We ran DFT (LDA) on Ta5NbC3 (space group Cm) (remark: doubtful: it includes the strain energy of another functional's geometry) and found that its energy of mixing from Nb2C and Ta2C in the P-31m structure is -0.623 meV/atom.